Formula	Symmetry	System	measured	Theory	Remark	Result
hcp Cu (10-10) surface	P6_3/mmc	thickness t = 13.1 Å	Cu (Fm-3m): mean surface energy = 1.72 J/m² (at melting point)	LDA	doubtful: it includes the strain energy of another functional's geometry	surface energy σ 1.85 J/m^2
ordered In0.5Ga0.5S0.5Se0.5	R3m	ultrathin sheet, 3 ML	-	r2SCAN	-	theoretical VBM–CBM gap 1.39 eV
Nb2CAs MAX phase	-	Ge_As center, site fraction 1/8	-	r2SCAN	-	lattice constant a 3.337 angstrom; c-axis length 11.91 angstrom; mean dopant–neighbour distance over the 6 closest atoms 2.676 angstrom; change in average atomic volume -0.098 %
GeSiCSn (11-20) surface	R3m	thickness t = 7.5 Å	-	PET-MAD-S 1.6 (machine-learned potential)	-	surface energy σ 1.21 J/m^2
ScGaInAlO6	Cm	-	-	PBEsol	-	average distance from Sc to its 4 nearest neighbors 2.086 angstrom; average distance from Ga to its 4 nearest neighbors 1.847 angstrom
HgZnSiSe4	I-4	Al_Si center, site fraction 1/5	-	PBEsol	-	lattice constant a 5.412 angstrom; c-axis length 11.65 angstrom; mean dopant–neighbour distance over the 4 closest atoms 2.407 angstrom; change in average atomic volume 0.435 %
PtFeCo3Ni3	C2/m	-	-	EAM (force field)	-	Hill shear modulus 62.26 GPa; Young's modulus (Voigt–Reuss–Hill average) 168.0 GPa; highest Γ-point phonon frequency of the simulation cell 310.6 cm^-1; E_mix (ref. PtFeNi6 and PtFeCo6, both Fm-3m) 1.322 meV/atom
FePdNi	Imm2	(010) surface, 7.0 Å film	-	BLYP	-	average DOS within approximately ±0.2 eV of the Fermi level 1.114 states/eV per atom; spin polarization P close to the Fermi level -74.02 %; largest on-site spin moment 3.146 μ_B
CrMnTe2 (1 1 0) surface	P4/mmm	thickness t = 5.7 Å	-	PBE	-	net magnetization 2.18 μB/atom
hexagonal close-packed Re (11-20) surface	-	thickness t = 5.5 Å	-	r2SCAN+SOC	-	average DOS within approximately ±0.2 eV of the Fermi level 0.932 states/eV per atom
CrMoCN (11-20) surface	P3m1	thickness t = 7.0 Å	-	r2SCAN	doubtful	average DOS within approximately ±0.2 eV of the Fermi level 0.522 states/eV per atom
ordered W0.5Mo0.5O2	Cm	ultrathin sheet, 1 layer thick	-	PBE	doubtful: it includes the strain energy of another functional's geometry	E_f -1.93 eV atom⁻¹
Cr3Ga	Pm-3n	-	-	PBE	-	average DOS within approximately ±0.4 eV of the Fermi level 0.654 states/eV per atom
ordered GeTe0.5Se0.5	Pmc2_1	ultrathin sheet, 4 ML	-	vdW-DF-cx	doubtful	ionization potential (IP) 4.00 eV
ordered Ga0.5Al0.5Sb (11-20) surface	R3m	thickness t = 6.6 Å	-	PBE	-	electron affinity χ 4.66 eV
Ni3AgZn4 (0 1 0) surface	Cmmm	thickness t = 6.0 Å	-	LDA	doubtful: it includes the strain energy of another functional's geometry	surface energy σ 2.18 J/m^2